First-principles data

| crystal | method | heat of formation [eV per atom] | experiment |
|---|---|---|---|
| rutile vanadium dioxide | DFT-r2SCAN | -2.62 | formation enthalpy = -713 kJ/mol (tetragonal) |